Computed values

r²SCAN gives Y₃Sc (Imm2) an absorption of a small sphere in water (400 to 700 nm) of 18 μm²/μm³ and an absorption of a small sphere in water (700 to 1350 nm) of 5.9 μm²/μm³.
r²SCAN predicts that Rh₂ZnGa (Fm3̄m) has an absorption of a small sphere in water (400 to 700 nm) of 17 μm²/μm³ and an absorption of a small sphere in water (700 to 1350 nm) of 7.9 μm²/μm³.
r²SCAN predicts that Ba₃YSb₂O₉ (P3̄m1) has an absorption of a small sphere in water (400 to 700 nm) of 3.5 μm²/μm³ and an absorption of a small sphere in water (700 to 1350 nm) of 6.6 μm²/μm³.
r²SCAN gives Y₃AsS₂ (Immm) an absorption of a small sphere in water (400 to 700 nm) of 26 μm²/μm³ and an absorption of a small sphere in water (700 to 1350 nm) of 19 μm²/μm³.